Computed values

Interstitial B in alpha-AlF3 in R-3c was studied in r²SCAN, where its Bader charge of the B atom (defect charge +3) equals 2.53 e, its Bader charge of the B atom (defect charge +1) equals 1.02 e, its Bader charge of the B atom (defect charge 0) equals 0.13 e and its Bader charge of the B atom (defect charge -1) equals -0.53 e.